[r²SCAN + harmonic transition-state theory] Ni2Al3 (space group P-3m1), H migration by the interstitial mechanism, no tunneling, direction unspecified (remark: not checked against measurements): diffusivity of deuterium relative to protium at 100 °C = 0.73, diffusivity of deuterium relative to protium at 400 °C = 0.74, diffusivity of deuterium relative to protium at 800 °C = 0.73
[r²SCAN + harmonic transition-state theory] Ti2CN (space group I41/amd), H migration by the interstitial mechanism, no tunneling, direction unspecified (remark: not checked against measurements; most of the impurity would be trapped at vacancies, so a measured diffusivity would be lower): diffusivity of deuterium relative to protium at 100 °C = 0.30, diffusivity of deuterium relative to protium at 400 °C = 0.52, diffusivity of deuterium relative to protium at 800 °C = 0.64
[r²SCAN + harmonic transition-state theory] IrSi (space group Pnma), H migration by the interstitial mechanism, no tunneling, direction unspecified (remark: not checked against measurements): diffusivity of deuterium relative to protium at 100 °C = 1.04, diffusivity of deuterium relative to protium at 400 °C = 0.84, diffusivity of deuterium relative to protium at 800 °C = 0.77
[r²SCAN + harmonic transition-state theory] TaB2 (space group No. 191), H_i diffusion, tunneling neglected, direction not specified (remark: not checked against measurements; the real crystal is probably full of vacancies, unlike this ideal one; most of the impurity would be trapped at vacancies, so a measured diffusivity would be lower): diffusivity of deuterium relative to protium at 100 °C = 0.76, diffusivity of deuterium relative to protium at 400 °C = 0.74, diffusivity of deuterium relative to protium at 800 °C = 0.72
[RPBE + harmonic transition-state theory] Ni (space group No. 225), H_i diffusion, ferromagnetic, quantum tunneling neglected (remark: this method missed its lab check on activation energies): diffusivity of deuterium relative to protium at 100 °C = 1.27, diffusivity of deuterium relative to protium at 400 °C = 0.90, diffusivity of deuterium relative to protium at 800 °C = 0.78